DFT results

Zr₂Nb₂C₃ (space group R3̄m, rhombohedral) / r2SCAN / ΔEf: -0.82 eV/atom
Zr3N4 (space group Pnma), no spin / r2SCAN / volumetric mass density: 6.62 g cm⁻³ / energy of cohesion: 6.90 eV/atom [expt.: Zr3N4 (cubic (c-Zr3N4), I-43d): density = 7.15 g/cm³]
chalcopyrite ZnSiP2 (space group I-42d) / a fit to the RPA's screening (on r2SCAN's bands) / screening wave vector: 1.26 Å⁻¹
LiTa5Ru6 (space group Immm) / r2SCAN / net magnetic moment μ: 0.00 μB/atom